Calculations on LaScNi17 in R3m, rhombohedral with r²SCAN+SOC yield a lanthanum orbital moment m_orb for S ∥ c of -0.010 μB, a scandium orbital moment m_orb for S ∥ c of -0.008 μB, a La orbital magnetic moment (spin quantization axis along a) of -0.009 μB and a Sc orbital magnetic moment (spin quantization axis along a) of -0.006 μB.